Computed values

1. BeCd₆Se₇ (R3, no. 146): PBEsol lowest optical phonon at the zone centre (negative if imaginary) 43.82 cm⁻¹
2. Tl2SnI6 (Fm-3m): SevenNet-l3i5 (machine-learned potential) lowest optical phonon at the zone centre (negative if imaginary) -30.33 cm⁻¹
3. MoWS₆ (P4mm, no. 99): PET-OMAD-S (machine-learned potential) lowest optical phonon at the zone centre (negative if imaginary) -90.11 cm⁻¹
4. RbMg₄Bi₃ (P4/mmm, no. 123): SevenNet-l3i5 (machine-learned potential) lowest optical phonon at the zone centre (negative if imaginary) 25.00 cm⁻¹
5. C₂H₆N₁₀S₂ (P-1, no. 2): rVV10 lowest optical phonon at the zone centre (negative if imaginary) 92.98 cm⁻¹
6. ZrNi₇ (P-6m2, no. 187): EAM (force field) lowest optical phonon at the zone centre (negative if imaginary) 105.3 cm⁻¹
7. Zr₃Ti₃Sn₂Si (P-62m, no. 189): PET-OMat-S (machine-learned potential) lowest optical phonon at the zone centre (negative if imaginary) 110.5 cm⁻¹
8. NaLaIn2I6 (R3): PET-OMat-S (machine-learned potential) lowest optical phonon at the zone centre (negative if imaginary) 28.88 cm⁻¹
9. AuTl (Pnma, no. 62): PBEsol lowest optical phonon at the zone centre (negative if imaginary) 31.10 cm⁻¹
10. CoCr2TiSe6 (R3): PET-OMat-S (machine-learned potential) lowest optical phonon at the zone centre (negative if imaginary) 86.89 cm⁻¹
11. Ta₈CoPd₃ (P4/mmm, no. 123): EAM (force field) (remark: doubtful: it relaxed to a cell whose proportions differ from the given one's by over 8%) lowest optical phonon at the zone centre (negative if imaginary) 21.59 cm⁻¹
12. Zr₂I₅F (Amm2, no. 38): rVV10 lowest optical phonon at the zone centre (negative if imaginary) 39.14 cm⁻¹
13. C₂H₅Cl (P2₁/c, no. 14), at p = 3 GPa: HSE06+D3(BJ) lowest optical phonon at the zone centre (negative if imaginary) 46.94 cm⁻¹
14. In₆P₃AsSb₂ (P3m1, no. 156): PBEsol lowest optical phonon at the zone centre (negative if imaginary) 20.09 cm⁻¹
15. cadmium metagermanate (R-3c, no. 167): PBEsol lowest optical phonon at the zone centre (negative if imaginary) 57.70 cm⁻¹
16. SrPdF₆ (R-3m, no. 166): PET-MAD-S 1.6 (machine-learned potential) lowest optical phonon at the zone centre (negative if imaginary) -96.02 cm⁻¹
17. CuPtAgAl (F-43m, no. 216): HSE06 lowest optical phonon at the zone centre (negative if imaginary) 130.6 cm⁻¹
18. LaGa2 (P6/mmm): SG4 lowest optical phonon at the zone centre (negative if imaginary) 66.64 cm⁻¹
19. Pt3Ni2Al (Cmmm): EAM (force field) lowest optical phonon at the zone centre (negative if imaginary) 73.12 cm⁻¹
20. ZrSc₂Ti₃Sn₃ (Amm2, no. 38): PET-MAD-S 1.6 (machine-learned potential) (remark: doubtful: it relaxed to a cell whose proportions differ from the given one's by over 8%) lowest optical phonon at the zone centre (negative if imaginary) 87.99 cm⁻¹
21. Pd₂Cu₃In₂ (C2/m, no. 12): PBEsol lowest optical phonon at the zone centre (negative if imaginary) 65.81 cm⁻¹
22. Pd₄In₃Sn₃ (P2/c, no. 13): PET-OMat-S (machine-learned potential) lowest optical phonon at the zone centre (negative if imaginary) 34.14 cm⁻¹
23. GaCu2Ag (P4/mmm): HSE06 lowest optical phonon at the zone centre (negative if imaginary) 68.24 cm⁻¹
24. CsAgCdS₂ (I-4m2, no. 119): PBEsol lowest optical phonon at the zone centre (negative if imaginary) 47.93 cm⁻¹, reflectance at 589 nm 22.72 %, refractive index at 589 nm 2.783, extinction coefficient at 589 nm 0.304, refractive index at 193 nm 2.125, extinction coefficient at 193 nm 2.022